According to r2SCAN+rVV10//rev-vdW-DF2, MoOF4 adsorbed on Mo(110) precovered with 8.0 O per nm² (1.12 nm² cell) (remark: the same calculation in rev-vdW-DF2 missed its lab check on clean surfaces; the layer rearranges into a higher form than its reference, and a lower one may exist; it may split as it lands) has a weakening of adsorption relative to the clean surface (positive if weaker) of 1.33 eV.